* BF2-OSi(OH)3 + HF + H3O⁺ reaction in water (B-O cleavage, borosilicate glass cluster model), with 3 extra water molecules treated explicitly, 1 mol L⁻¹ preassembled etchant, via an associative pathway: LC-ωPBE-D3(BJ)/SMD//B3LYP-D4 (remark: this method missed its lab check; no saddle was found, so a constrained structure stands in for it) relative Gibbs energy of TS3 (B-O scission, 25 °C, separated reactants = 0) 43.9 kJ mol⁻¹
* hydrolytic Si–N scission by the acid H3O⁺(aq) in a Si(NHSiH3)(NH2)2-NHSiH3 cluster representing silicon nitride, 3 additional explicit water molecules, 1 M etchant, associative mechanism: ωB97M-V/C-PCM//B3LYP-D4 (remark: this method missed its lab check; in ωB97M-V/SMD it lies below a neighboring minimum, so is no barrier from that side) ΔG(separated reactants → TS3) at 25 °C with 3 H transfers in TS3 1.5 kJ mol⁻¹, Gibbs free energy of the fourth transition state (H transfer) relative to the separated reactants at 25 °C 5.4 kJ mol⁻¹
* breaking of the Si-O bond in SiH3-OH with HF2⁻ as the aqueous etching species, 3 additional explicit water molecules, 1 M etchant, associative mechanism: r2SCAN-D4/SMD//B3LYP-D4 (remark: this method missed its lab check; no saddle was found, so a constrained structure stands in for it) relative Gibbs energy of TS3 (Si-O scission, 25 °C, separated reactants = 0) 27.0 kJ mol⁻¹
* aqueous cleavage of the B-N bond of B(OH)2-NHBH2 (a cluster model of boron nitride) by HF2⁻, 3 additional explicit water molecules, 1 M etchant, associative mechanism: r2SCAN-D4/SMD//B3LYP-D4 (remark: this method missed its lab check; in ωB97M-V/SMD it lies below a neighboring minimum, so is no barrier from that side) relative Gibbs energy of TS3 (B-N scission, 25 °C, separated reactants = 0) 50.4 kJ mol⁻¹
* the aqueous cleavage of the Si-N bond of Si(OH)3-NH2 (a cluster model of silicon nitride) by F⁻, 1 further explicit water, etchant at 1 mol/L, associative path: PBE0-D3(BJ)/SMD//B3LYP-D4 (remark: this method missed its lab check; in ωB97M-V/SMD it lies below a neighboring minimum, so is no barrier from that side; with so few waters the separated reactants lie too high, so the etchant seems too reactive) G_rel of the 3rd TS (H transfer, T = 25 °C, zero at separated reactants) 2.5 kJ mol⁻¹
* aqueous cleavage of the Si-O bond of Si(OH)3-OC2H5 (a cluster model of deposited SiO2) by HF2⁻, 3 additional explicit water molecules, 1 M etchant, associative mechanism: ωB97M-V/SMD//B3LYP-D4 (remark: this method missed its lab check; in ωB97M-V/SMD it lies below a neighboring minimum, so is no barrier from that side) relative Gibbs energy of TS3 (Si-O scission, 25 °C, separated reactants = 0) 19.2 kJ mol⁻¹
* aqueous Ti-O scission with H3PO4 as the etching species (Ti(OH)2F-OTi(OH)3 cluster for TiO2), 3 additional explicit H₂O, etchant at 1 mol L⁻¹, path starting with binding of the new group at the metal center: ωB97M-V/SMD//B3LYP-D4 (remark: this method missed its lab check; no saddle was found, so a constrained structure stands in for it; includes the metal's uptake of water; the metal may hold too few waters; forms with a further bridge, which can be much lower, were left out) relative Gibbs energy of TS3 (Ti-O scission, 25 °C, separated reactants = 0) 16.3 kJ mol⁻¹
* aqueous-phase reaction of H2F3⁻ with Si(SiH3)2(OH)-SiH3 (Si cluster model) that breaks the Si-Si bond, 3 additional explicit water molecules, 1 M etchant, associative mechanism: ωB97M-V/SMD//B3LYP-D4 (remark: this method missed its lab check; in ωB97M-V/SMD it lies below a neighboring minimum, so is no barrier from that side) G_rel of TS3 (forming Si···F bond, 5 H transfers, zero at separated reactants, 25 °C) 65.8 kJ mol⁻¹
* aqueous cleavage of the Si-O bond of Si(CH=CH2)(OH)2-OSiH3 (a cluster model of a low-k film or a silane's monolayer) by HF with H3O⁺, with 3 extra water molecules treated explicitly, 1 mol L⁻¹ preassembled etchant, via an associative pathway: r2SCAN-D4/SMD//B3LYP-D4 (remark: this method missed its lab check; in ωB97M-V/SMD it lies below a neighboring minimum, so is no barrier from that side) relative Gibbs energy of TS3 (Si-O scission, 25 °C, separated reactants = 0) 41.5 kJ mol⁻¹
* the aqueous cleavage of the Si-N bond of Si(NHSiH3)(NH2)2-NHSiH3 (a cluster model of silicon nitride) by water, 3 further explicit waters, in pure water, associative path: ωB97M-V/SMD//B3LYP-D4 (remark: this method missed its lab check; in ωB97M-V/SMD it lies below a neighboring minimum, so is no barrier from that side) G_rel of the 3rd TS (H transfer, T = 25 °C, zero at separated reactants) 32.6 kJ mol⁻¹, ΔG‡ of TS4 (Si–N bond scission) measured from the separated reactants at 25 °C 16.2 kJ mol⁻¹
* aqueous cleavage of the Si-H bond of SiH-H on an edge of a ten-atom cage cut from silicon and capped with H, as on a (100) face (a cluster model of silicon) by OH⁻, 3 additional explicit water molecules, 1 M etchant, associative mechanism: r2SCAN-D4/SMD//B3LYP-D4 (remark: this method missed its lab check; in ωB97M-V/SMD it lies below a neighboring minimum, so is no barrier from that side) G_rel of the 3rd TS (H transfer, T = 25 °C, zero at separated reactants) 34.9 kJ mol⁻¹
* Si–C bond cleavage in the SiC or SiCO cluster model Si(CH2SiH3)(OH)2-CH2SiH3 by HF in aqueous solution, dissociative route in 1 M etchant with 3 extra explicit solvent waters: ωB97M-V/SMD//B3LYP-D4 (remark: this method missed its lab check; no saddle was found, so a constrained structure stands in for it) G_rel of TS3 (forming Si···F bond, 3 H transfers, zero at separated reactants, 25 °C) 131.4 kJ mol⁻¹
* Si–O bond cleavage by aqueous HF2⁻ in the low-k organosilicate cluster model Si(CH3)(OH)2-OH, 3 additional explicit water molecules, 1 M etchant, associative mechanism: LC-ωPBE-D3(BJ)/SMD//B3LYP-D4 (remark: this method missed its lab check) relative Gibbs energy of TS3 (Si-O scission, 25 °C, separated reactants = 0) 48.9 kJ mol⁻¹, product-complex free energy at 25 °C, referenced to the free reactants 9.6 kJ mol⁻¹
* W–O scission by 2 HF(aq) in the WO2(OH)-OWO2OH cluster representing WO3, 3 more waters included explicitly, 1 mol dm⁻³ etchant with its components already associated, metal first takes up the new ligand: ωB97M-V/SMD//B3LYP-D4 (remark: this method missed its lab check; no saddle was found, so a constrained structure stands in for it; includes the metal's uptake of water; the metal may hold too few waters; forms with a further bridge, which can be much lower, were left out) relative Gibbs energy of TS3 (W-O scission, 25 °C, separated reactants = 0) 1.8 kJ mol⁻¹
* the aqueous cleavage of the W-O bond of WO2(OH)-OWO2OH (a cluster model of WO3) by HCl, 3 further explicit waters, etchant at 1 mol/L, its parts already together, a path on which the metal first binds the new group: ωB97M-V/SMD//B3LYP-D4 (remark: this method missed its lab check; no saddle was found, so a constrained structure stands in for it; in ωB97M-V/SMD it lies below a neighboring minimum, so is no barrier from that side; includes the metal's uptake of water; the metal may hold too few waters; forms with a further bridge, which can be much lower, were left out) relative Gibbs energy of TS3 (W-O scission, 25 °C, separated reactants = 0) 6.5 kJ mol⁻¹
* GaCl2(H2O)-AsH2 + Br2 reaction in water (Ga–As bond oxidation, cluster model of GaAs), 3 additional explicit water molecules, 1 M etchant, stepwise oxidation: PBE0-D3(BJ)/SMD//B3LYP-D4 (remark: this method missed its lab check; no saddle was found, so a constrained structure stands in for it; includes the metal's uptake of water; the metal may hold too few waters) ΔG‡ of TS3 for As–Br formation with H transfer at 25 °C, measured from the separated reactants -82.0 kJ mol⁻¹